Calculated properties

When Ag2InGaO4 (P312) is calculated with hybrid DFT (HSE06), the median optical transition energy is 6.725 eV.

When BaMg3Ge8O20 (Pm) is calculated with SG4, the median optical transition energy is 9.804 eV.

We ran r²SCAN+D3(BJ) on TiZr2S5Se (Cm) (-1.5% biaxial strain in the (001) plane) and found that its median optical transition energy is 3.159 eV, its total energy per atom referenced to zero strain is 3.032 meV atom⁻¹ and its average in-plane stress (σxx + σyy)/2 (tensile > 0) is -1.406 GPa.

We ran DFT (r2SCAN) on MgLiCuGeSTe3 (P1) and found that its median optical transition energy is 4.157 eV.

We ran DFT-PBEsol on cotunnite HfO2 (Pnma) (+2% uniaxial strain along [010]) and found that its median optical transition energy is 8.725 eV, its total energy per atom referenced to zero strain is 3.314 meV atom⁻¹ and its axial stress under uniaxial loading (tensile positive) is 5.617 GPa.

We ran DFT-PBEsol on SrBi2O6 (P-31m) and found that its median optical transition energy is 6.807 eV.

We ran DFT-PBEsol on Bi2InO4F (C2/m) and found that its median optical transition energy is 6.042 eV.

We ran HSE06+BSE on cubic KNbO3 (-0.5% [001] uniaxial strain) and found that its median optical transition energy is 5.287 eV.

When PtN2O2 (R-3m) (+2.4% [1-100] uniaxial strain) is calculated with revTPSS, the median optical transition energy is 4.901 eV.

We ran DFT (r2SCAN) on Ca2Ga2O5 (Ima2) (+2.4% uniaxial strain along [010], other dimensions held) and found that its median optical transition energy is 9.415 eV, its total energy per atom referenced to zero strain is 4.957 meV atom⁻¹ and its axial stress under uniaxial loading (tensile positive) is 5.694 GPa.

We ran r²SCAN+rVV10 on Sb2STe2 (P2/m) (+1% uniaxial strain along [010]) and found that its median optical transition energy is 1.828 eV, its total energy per atom referenced to zero strain is 0.561 meV atom⁻¹ and its axial stress under uniaxial loading (tensile positive) is 0.615 GPa.

When B4BiAsSb2 (Amm2) (+1.6% biaxial (001) strain at constant perpendicular cell length) is calculated with DFT (r2SCAN), the median optical transition energy is 4.609 eV, the total energy per atom referenced to zero strain is 6.704 meV atom⁻¹ and the average in-plane stress (σxx + σyy)/2 (tensile > 0) is 3.769 GPa.

When GaCl3 (P-1) is calculated with r²SCAN+D3(BJ), the median optical transition energy is 10.07 eV.

When KNaLiAg3P2 (R3m) is calculated with DFT (r2SCAN), the median optical transition energy is 2.806 eV.

When NaCuSe (Cmme) (+2% biaxial (001) strain at constant perpendicular cell length) is calculated with HSE06+BSE, the median optical transition energy is 4.475 eV.

We ran DFT-PBEsol on MgGa2SnN4 (Fmm2) and found that its median optical transition energy is 6.282 eV.

We ran DFT (r2SCAN) on K3Ag3SbAs (R3m) (at 3 GPa) and found that its median optical transition energy is 3.110 eV.

When AlBiO3 (C2/m) ((001)-plane biaxial strain: +2%) is calculated with DFT-PBEsol, the median optical transition energy is 6.152 eV, the total energy per atom referenced to zero strain is 4.731 meV atom⁻¹ and the average in-plane stress (σxx + σyy)/2 (tensile > 0) is 3.416 GPa.

We ran mBJ on Y2SiCrO8 (I-4) (at 6 GPa) and found that its median optical transition energy is 5.785 eV.

We ran SCAN+rVV10 on ZnGa2S2TeSe (P1) (-0.8% [001] uniaxial strain) and found that its median optical transition energy is 5.401 eV.

When LaYTa2O8 (P2) is calculated with DFT-PBEsol, the median optical transition energy is 8.347 eV.

We ran SCAN on Al2Ga2Sb3As (P3m1) and found that its median optical transition energy is 3.589 eV.

We ran DFT (r2SCAN) on La7YO12 (Pm) (at 3 GPa) and found that its median optical transition energy is 8.825 eV.

We ran DFT (r2SCAN) on In5Sb3S3 (Pmm2) and found that its median optical transition energy is 3.804 eV.